Calculated properties

Ca3Mn2Ge3O12 [I41/a], at T = 600 K; r²SCAN+U; frequency below which phonons contribute 50% of κ_L in 100 nm grains 64 1/cm; frequency below which phonons contribute 90% of κ_L in 100 nm grains 225 1/cm
MgZrCl6 [P-31c], at T = 300 K; r²SCAN+rVV10; frequency below which phonons contribute 50% of κ_L in 100 nm grains 45 1/cm; frequency below which phonons contribute 90% of κ_L in 100 nm grains 88 1/cm